Simulation summary

the Σ3 (111)[1-10] symmetric tilt grain boundary in bcc Ta by GGA-PBEsol (remark: the same calculation in r2SCAN missed its lab check; a lower structure may exist; may depend on the cell's size) -> specific grain boundary energy 1.406 J/m²
the asymmetric 33.6° grain boundary (-2 -13 5)/(-3 -3 2) (Σ33) in CsCl-type OsAl by r²SCAN (remark: not checked against measurements) -> interfacial energy of the grain boundary 1.61 J/m²
twin boundary on the (411) plane in C11b MoSi2 by GGA-PBEsol (remark: not checked against measurements) -> specific grain boundary energy 1.998 J/m²
CSL Σ5 symmetric tilt grain boundary on (210), tilt axis [001], in fcc Al by GGA-PBEsol (remark: the same calculation in r2SCAN missed its lab check) -> specific grain boundary energy 0.570 J/m²
Sigma 17 (410)[001] symmetric tilt CSL boundary in tungsten (BCC) by r²SCAN (remark: this method missed its lab check) -> specific grain boundary energy 2.733 J/m², ΔV/A 0.30 Å
Σ51 (551)[1-10] symmetric tilt grain boundary in rock-salt TiC by r²SCAN (remark: not checked against measurements) -> specific grain boundary energy 1.848 J/m², ΔV/A 0.22 Å
Σ5 (210)[001] symmetric tilt grain boundary in rock-salt TaC by GGA-PBEsol (remark: not checked against measurements) -> specific grain boundary energy 2.170 J/m²
the (10-12) twin boundary in WC-type TaN by RPBE (remark: not checked against measurements) -> specific grain boundary energy 0.996 J/m²
(43-71) twin boundary of hexagonal close-packed Ru by GGA-PBEsol (remark: the same calculation in r2SCAN missed its lab check) -> specific grain boundary energy 1.918 J/m²
Σ9 (771)/(-5-57)[1-10] asymmetric tilt grain boundary in diamond-cubic Si by r²SCAN (remark: not checked against measurements; a lower structure may exist; may depend on the cell's size) -> specific grain boundary energy 0.524 J/m², ΔV/A 0.12 Å
the Σ7 (21-30)[0001] symmetric tilt grain boundary in hcp Os by GGA-PBEsol (remark: the same calculation in r2SCAN missed its lab check) -> specific grain boundary energy 2.471 J/m²
Σ7 (321)[-111] symmetric tilt grain boundary in rock-salt ZrN by r²SCAN (remark: not checked against measurements) -> interfacial energy of the grain boundary 2.293 J/m², ΔV/A 0.49 Å
Σ3 (552)/(112)[1-10] asymmetric tilt GB in RhAl with the CsCl structure by r²SCAN (remark: not checked against measurements) -> interfacial energy of the grain boundary 1.597 J/m², ΔV/A 0.41 Å
the Σ37 (743)[-111] symmetric tilt grain boundary in CsCl-type NiAl by RPBE (remark: not checked against measurements; a lower structure may exist; may depend on the cell's size) -> specific grain boundary energy 0.800 J/m²
Σ33 (554)[1-10] symmetric tilt grain boundary in bcc Mo by r²SCAN (remark: this method missed its lab check) -> interfacial energy of the grain boundary 2.142 J/m², ΔV/A 0.27 Å
Σ7 (321)[-111] symmetric tilt grain boundary in fcc Ag by r²SCAN (remark: this method missed its lab check) -> interfacial energy of the grain boundary 0.533 J/m², ΔV/A 0.30 Å